First-principles data

Compound	Functional	Remark	Transition-state energy relative to the adsorbed reactant [eV]	Ea,app (from the gas-phase reactant) [eV]
N2O* → N2* + O* on Ru(0001)	optB88-vdW//rev-vdW-DF2	the same calculation in rev-vdW-DF2 missed its lab check	0.04	-1.17
the reaction NHNH* → NHN* + H* on Mo(321)	r²SCAN+rVV10//rev-vdW-DF2	the same calculation in rev-vdW-DF2 missed its lab check	1.13	-2.74